{"compound": "tetragonal Ag2AlBSe4", "space_group": "No. 82", "method": "r²SCANh", "energy of formation [eV/atom]": -0.47}
{"compound": "(001) triclinic Ti15S28 surface", "space_group": "No. 2", "method": "r²SCAN+rVV10", "surface energy [J/m2]": 0.35}
{"compound": "(11-20) rhombohedral ordered InTe0.5Se0.5 surface", "space_group": "No. 160", "method": "r²SCAN", "surface energy [J/m2]": 0.51}
{"compound": "orthorhombic LaBi2CuO4Br2", "space_group": "No. 21", "method": "HSE", "calculated least direct gap [eV]": 2.74, "calculated band gap with spin-orbit coupling [eV]": 1.95, "density [g/cm³]": 6.79, "energy above competing phases [meV/atom]": 42}
{"compound": "triclinic MgAl2Si10O24", "space_group": "No. 1", "method": "HSE", "calculated least direct gap [eV]": 5.83}
{"compound": "(001) orthorhombic NaLi2TlP2O7 surface", "space_group": "No. 20", "method": "DD-RSH-CAM, as a correction to r²SCAN+rVV10", "remark": "about 0.5 eV more on a face of like energy", "ionisation energy by DD-RSH-CAM [eV]": 7.22, "electron affinity by DD-RSH-CAM [eV]": -0.45}
{"compound": "α-osmium tetraphosphide", "method": "r²SCAN", "volume [Å³/atom]": 15.5}
{"compound": "orthorhombic ZrZnSb2", "space_group": "No. 59", "method": "r²SCAN", "energy of formation [eV/atom]": -0.48}
{"compound": "AlMo3Si2ON8H3", "space_group": "Cm", "method": "the RPA on parting layers (on PBEsol's orbitals, with r²SCAN+rVV10's spacing and relaxation)", "exfoliation energy by the RPA [meV/Å²]": 36.6}
{"compound": "La2ZnP4", "space_group": "P21", "method": "HSE", "volume [Å³/atom]": 22.2}
{"compound": "(019) orthorhombic Pd2IrSbTe2 surface", "space_group": "No. 62", "method": "GGA-PBEsol", "remark": "perhaps lowered by a distortion", "surface energy [J/m2]": 0.80}
{"compound": "CaFe2O4-type BaGd2O4", "method": "r²SCAN", "energy of formation [eV/atom]": -3.48}
{"compound": "(21-30) NiAs-type IrSn surface", "space_group": "No. 194", "method": "r²SCAN", "surface energy [J/m2]": 1.56}
{"compound": "epsilon-bismuth trioxide", "system": "ion: Cu, by: interstitial, directions: 1", "method": "a search for hops corrected in HSE06 (with a learned potential, which alone relaxed some or all structures)", "remark": "here with no correction for the supercell's size", "migration barrier for interstitial Cu along the easiest path, by HSE06 [eV]": 0.44}
{"compound": "Ta9Nb3In5C8", "space_group": "Pmm2", "method": "GGA-PBEsol", "net moment [μB/atom]": 0.00}
{"compound": "tetragonal LiAlSiTe4", "space_group": "No. 82", "method": "the study of doping limits (r²SCAN+rVV10, against HSE06's band edges)", "p-type doping limit above the valence-band top [eV]": 0.58, "n-type doping limit below the conduction-band bottom [eV]": 0.57, "lower doping limit [eV]": 0.57}
{"compound": "(010) orthorhombic lunar caustic surface", "method": "r²SCAN+rVV10", "surface energy [J/m2]": 0.46}
{"compound": "cubic BaPd4Ge12", "space_group": "No. 204", "method": "r²SCAN", "density [g/cm³]": 7.18, "energy above competing phases [meV/atom]": 99, "cohesive energy [eV/atom]": 4.04, "states at Fermi level [per eV per atom]": 0.48}
{"compound": "trigonal SbSeCl", "space_group": "No. 156", "method": "DD-r²SCANH with spin-orbit coupling", "excess of the least direct gap over the band gap by DD-r2SCANH [eV]": 0.03}
{"compound": "HfTaSe4", "space_group": "P2/m", "method": "r²SCAN+rVV10", "volume [Å³/atom]": 23.6}
{"compound": "orthorhombic NbAs (niobium monoarsenide)", "space_group": "No. 59", "method": "r²SCAN", "energy of formation [eV/atom]": -0.75}
{"compound": "BiSb3S6", "space_group": "P21/m", "method": "r²SCAN+rVV10", "net moment [μB/atom]": 0.00}
{"compound": "Sc4PbBi3", "space_group": "Pm-3m", "method": "r²SCAN+rVV10", "density [g/cm³]": 7.90, "energy above competing phases [meV/atom]": 51, "cohesive energy [eV/atom]": 4.18, "states at Fermi level [per eV per atom]": 0.28}
{"compound": "monoclinic SrInSnBr5", "space_group": "No. 14", "method": "r²SCAN+rVV10", "bulk modulus [GPa]": 25}
{"compound": "rhombohedral TlLuCl6", "space_group": "No. 148", "method": "r²SCAN", "volume [Å³/atom]": 26.5}
{"compound": "(01-12) trigonal TiPd3Cu2 surface", "space_group": "No. 164", "method": "r²SCAN", "surface energy [J/m2]": 1.72}
{"compound": "triclinic Na23LiGe2Si9O32(O2)2", "space_group": "No. 1", "method": "r²SCAN", "hole self-trapping energy [eV]": 1.99, "depth of the self-trapped hole's level [eV]": 3.93}
{"compound": "GdMg3N3", "space_group": "P63/mmc", "method": "HSE", "calculated band gap [eV]": 2.49}
{"compound": "triclinic La8PdTa6MoO32", "space_group": "No. 1", "method": "r²SCANh", "calculated band gap [eV]": 1.80}
{"compound": "monoclinic Mg4Mo2O9", "space_group": "No. 15", "method": "r²SCAN+U", "calculated band gap [eV]": 1.45}
{"compound": "Ca4ScGaAl2O10", "space_group": "P21/c", "system": "ion: H, by: interstitial, directions: 1", "method": "HSE06 (on a learned potential's structures, which DFT didn't relax again where its forces were small, with any size correction from that potential's own relaxations, and in HSE06's lattice)", "migration barrier for interstitial H along the easiest path, by HSE06 [eV]": 0.75}
{"compound": "tetragonal PbCo7F16", "space_group": "No. 97", "method": "r²SCAN+U", "largest atomic moment [μB]": 2.72, "magnetisation [T]": 0.13, "lead of parallel spins over the best other order [meV per magnetic atom]": -14}